First-principles data

Q: What does DFT-PBE give for a sheet of SbGaSe2S?
A: The electron affinity χ is 4.85 eV.

Task: estimate the PW91 result for Oᵢ⁰ in W₂B (I4/mcm, no. 140) (biaxially strained by -2% in the (001) plane, supercell of 24 atoms, tungsten-rich) (remark: doubtful: it includes the strain energy of another functional's geometry).
Answer: formation energy 1.47 eV